When the appearance of Sn⁺ from gas-phase SnS under electron impact (co-products: S + 2 e⁻) is calculated with CCSD(T)//ωB97X-D3(BJ) (remark: not checked against measurements), the thermochemical onset at 0 K is 11.95 eV.
We ran PBE0-D3(BJ)//ωB97X-D3(BJ) on the gas-phase ion-pair formation e⁻ + ZrCpBr3 → ZrCpBr2⁺ + Br⁻ + e⁻ (remark: not checked against measurements) and found that its thermochemical onset at 0 K is 7.58 eV.
When the gas-phase ion-pair formation e⁻ + TeBr4 → TeBr3⁺ + Br⁻ + e⁻ is calculated with CCSD(T)//ωB97X-D3(BJ) (remark: not checked against measurements), the thermochemical onset at 0 K is 6.05 eV.
We ran B2GP-PLYP-D3(BJ)//ωB97X-D3(BJ) on the gas-phase dissociative electron attachment e⁻ + InHFCl → InFCl⁻ + H (remark: not checked against measurements) and found that its thermochemical onset at 0 K is -0.51 eV.
We ran B2GP-PLYP-D3(BJ)//ωB97X-D3(BJ) on the gas-phase dissociative ionization e⁻ + SiEtF3 → SiF3 + C2H5⁺ + 2 e⁻ (remark: not checked against measurements) and found that its thermochemical onset at 0 K is 12.18 eV.
When the gas-phase dissociative ionization e⁻ + RhCp(CO)(PMe3) → RhCp(PMe3) + CO⁺ + 2 e⁻ is calculated with ωB97M-V//ωB97X-D3(BJ) (remark: not checked against measurements; a ground state's spin is unsure), the thermochemical onset at 0 K is 16.55 eV.
We ran PBE0-D3(BJ)//ωB97X-D3(BJ) on the formation of the C$_2$H$_4$⁺/Ru(CO)$_4$⁻ ion pair in electron collisions with free Ru(C$_2$H$_4$)(CO)$_4$ molecules (remark: not checked against measurements) and found that its thermochemical onset at 0 K is 9.52 eV.
When the gas-phase ion-pair formation e⁻ + Zr(NH2)(NMe2) → Zr(NMe2)⁺ (rearranged) + NH2⁻ + e⁻ is calculated with CCSD(T)//ωB97X-D3(BJ) (remark: not checked against measurements; a ground state's spin is unsure), the thermochemical onset at 0 K is 9.36 eV.
We ran ωB97M-V//ωB97X-D3(BJ) on the reaction GeH$_3$Cl(g) + e⁻ → GeH$_3$⁺(g) + Cl(g) + 2e⁻ (remark: not checked against measurements) and found that its thermochemical onset at 0 K is 11.99 eV.
When the gas-phase dissociative electron attachment e⁻ + WF5(NHtBu) → WF4(NHtBu) + F⁻ is calculated with r2SCAN-D4//ωB97X-D3(BJ) (remark: not checked against measurements), the thermochemical onset at 0 K is 1.43 eV.
When the gas-phase dissociative ionization e⁻ + Mo(NtBu)2Br2 → Mo(NtBu)2Br + Br⁺ + 2 e⁻ is calculated with B2GP-PLYP-D3(BJ)//ωB97X-D3(BJ) (remark: not checked against measurements; spin-contaminated), the thermochemical onset at 0 K is 15.73 eV.
When O⁺ fragment ion production via e⁻ + SeO$_3$ → SeO$_2$ + O⁺ + 2e⁻ in the gas phase is calculated with B2GP-PLYP-D3(BJ)//ωB97X-D3(BJ) (remark: not checked against measurements), the thermochemical onset at 0 K is 15.57 eV.
We ran r2SCAN-D4//ωB97X-D3(BJ) on C$_2$Cl$_4$(g) + e⁻ → CCl$_2$⁻(g) + CCl$_2$(g) (parent molecule: tetrachloroethylene) (remark: not checked against measurements) and found that its thermochemical onset at 0 K is 3.11 eV.
We ran r2SCAN-D4//ωB97X-D3(BJ) on the gas-phase dissociative electron attachment e⁻ + CHFCl2 → CHCl2 + F⁻ (remark: not checked against measurements) and found that its thermochemical onset at 0 K is 1.19 eV.
When the gas-phase dissociative ionization e⁻ + BH3(SMe2) → BH2(SMe2) + H⁺ + 2 e⁻ is calculated with r2SCAN-D4//ωB97X-D3(BJ) (remark: not checked against measurements), the thermochemical onset at 0 K is 17.39 eV.
We ran r2SCAN-D4//ωB97X-D3(BJ) on H atom elimination from IrH(PF$_3$)$_3$ upon gas-phase electron capture to leave the Ir(PF$_3$)$_3$⁻ anion (remark: not checked against measurements) and found that its thermochemical onset at 0 K is 0.17 eV.
We ran ωB97M-V//ωB97X-D3(BJ) on the gas-phase dissociative ionization e⁻ + IrCp(CO)(PF3) → Ir(CO)(PF3)⁺ + Cp + 2 e⁻ (remark: not checked against measurements) and found that its thermochemical onset at 0 K is 12.42 eV.
We ran CCSD(T)//ωB97X-D3(BJ) on the gas-phase ion-pair formation e⁻ + AlH2(OSiMe3) → AlH(OSiMe3)⁺ (rearranged) + H⁻ + e⁻ (remark: not checked against measurements) and found that its thermochemical onset at 0 K is 9.39 eV.
We ran r2SCAN-D4//ωB97X-D3(BJ) on the gas-phase dissociative electron attachment e⁻ + SnCl(OH)2 → Sn(OH)2 + Cl⁻ (remark: not checked against measurements) and found that its thermochemical onset at 0 K is -1.55 eV.
When the gas-phase dissociative electron attachment e⁻ + Ir(allyl)2 → Ir(allyl) + allyl⁻ is calculated with ωB97M-V//ωB97X-D3(BJ) (remark: not checked against measurements), the thermochemical onset at 0 K is 3.20 eV.
We ran r2SCAN-D4//ωB97X-D3(BJ) on the gas-phase ion-pair formation e⁻ + SiHF2Br → SiHFBr⁺ + F⁻ + e⁻ (remark: not checked against measurements) and found that its thermochemical onset at 0 K is 11.36 eV.
When the gas-phase dissociative ionization e⁻ + MeSH → SMe + H⁺ + 2 e⁻ (parent molecule: methanethiol) is calculated with B2GP-PLYP-D3(BJ)//ωB97X-D3(BJ) (remark: not checked against measurements), the thermochemical onset at 0 K is 17.13 eV.
When the HfF⁺ + NH$_2$ + 2e⁻ channel in electron ionization of gas-phase HfF(NH$_2$) is calculated with B2GP-PLYP-D3(BJ)//ωB97X-D3(BJ) (remark: not checked against measurements; the spin-orbit correction may lower a closed shell slightly too much), the thermochemical onset at 0 K is 11.58 eV.
When the gas-phase dissociative ionization e⁻ + SiH2Me → SiHMe⁺ + H + 2 e⁻ is calculated with B2GP-PLYP-D3(BJ)//ωB97X-D3(BJ) (remark: not checked against measurements), the thermochemical onset at 0 K is 11.07 eV.
We ran B2GP-PLYP-D3(BJ)//ωB97X-D3(BJ) on the reaction AlCl(NH$_3$)(g) + e⁻ → AlCl⁻(g) + NH$_3$(g) (remark: not checked against measurements) and found that its thermochemical onset at 0 K is 0.34 eV.
We ran CCSD(T)//ωB97X-D3(BJ) on the electron-induced dipolar dissociation of gaseous XeF$_3$ into F⁻ and XeF$_2$⁺ (remark: not checked against measurements) and found that its thermochemical onset at 0 K is 9.04 eV.
When the reaction GeH$_3$(NCO)(g) + e⁻ → GeH$_2$(NCO)⁺(g) + H(g) + 2e⁻ is calculated with PBE0-D3(BJ)//ωB97X-D3(BJ) (remark: not checked against measurements), the thermochemical onset at 0 K is 11.21 eV.
We ran r2SCAN-D4//ωB97X-D3(BJ) on the gas-phase ion-pair formation e⁻ + MoCl(PMe3)2 → Mo(PMe3)2⁺ + Cl⁻ + e⁻ (remark: not checked against measurements) and found that its thermochemical onset at 0 K is 5.36 eV.
When the gas-phase dissociative electron attachment e⁻ + IrCp2 → IrCp + Cp⁻ is calculated with B2GP-PLYP-D3(BJ)//ωB97X-D3(BJ) (remark: not checked against measurements), the thermochemical onset at 0 K is 3.04 eV.
We ran ωB97M-V//ωB97X-D3(BJ) on the gas-phase ion-pair formation e⁻ + WCl5(NEtMe) → WCl5⁻ + NEtMe⁺ (rearranged) + e⁻ (remark: not checked against measurements; far from the other functionals) and found that its thermochemical onset at 0 K is 3.54 eV.
When the gas-phase dissociative electron attachment e⁻ + ZnMe(NiPr2) → ZnMe + NiPr2⁻ is calculated with B2GP-PLYP-D3(BJ)//ωB97X-D3(BJ) (remark: not checked against measurements), the thermochemical onset at 0 K is 2.41 eV.
When the reaction Cl$_2$O(g) + e⁻ → ClO⁺(g) + Cl(g) + 2e⁻ is calculated with CCSD(T)//ωB97X-D3(BJ) (remark: not checked against measurements), the thermochemical onset at 0 K is 12.23 eV.